A-La2O3, (0001) biaxial strain, ε = -1.6% | DFT-PBEsol | (0001) out-of-plane strain: 2.061 %